Computed values

crystal  case  functional  remark  result
clean Ru(0001)  reaction Ru(tmm)(CO)3 → C7H5O3Ru* + H* (by C-H scission; Ru(tmm)(CO)3 = tricarbonyl(trimethylenemethane)ruthenium) at a full inhibitor layer of trimethylamine (bound by NMe3 → C3H8N* + ½ H2; 3.2 per nm²), less one molecule per cell,, simulation cell cross-section 1.57 nm²  rev-vdW-DF2//r2SCAN+rVV10  not checked against measurements; other bonds change too  ΔE, separated reactants → adsorbed products -3.15 eV
the reaction cyclo[C(CH)CHCHCHCH]* + O* → cyclo[C(C)CHCHCHCH]* + OH* on Rh(111)  -  r2SCAN+rVV10//rev-vdW-DF2  not checked against measurements; the slab's lower magnetic state isn't used  reaction energy for separately adsorbed reactants and products 0.15 eV
reaction SiCl* → Cl* + Si* on Si-terminated ZrSi2(021) (axes c < a < b)  -  optB88-vdW//rev-vdW-DF2  not checked against measurements  reaction energy for separately adsorbed reactants and products -0.43 eV
the reaction Hf(N(CH3)2)3N* → Hf(N(CH3)2)2N* + N(CH3)2* on Hf/N-terminated HfN(100)  -  rev-vdW-DF2  this method puts whole depositions too far uphill; the program warned about an electronic state  reaction energy for separately adsorbed reactants and products 0.20 eV